Computed values

DFT (r2SCAN) gives O at the Σ5 (210)[001] symmetric tilt grain boundary in fcc Ir (most stable interstitial site, one solute atom per 0.83 nm²) (remark: this method missed its lab check) a segregation energy relative to a substitutional site in bulk Ir (negative = favorable segregation) of -1.36 eV.